DFT results

When rhombohedral N5 Sc3 Y2 (R3̄m) is calculated with PBEsol, the formation energy is -2.0 eV/atom. When O1 Sn1 (romarchite, P4/nmm) is measured, the formation enthalpy is -285.8 kJ/mol. When orthorhombic O1 Sn1 (Pmn2₁) is calculated with PBE+D3(BJ), the formation energy is -1.3 eV/atom. We ran LAK on Li3BiTe3 (R3c) and found that its formation energy is -0.7 eV/atom. When monoclinic Mo1 Se2 Te6 W3 (Pm) is calculated with rev-vdW-DF2, the formation energy is -0.2 eV/atom.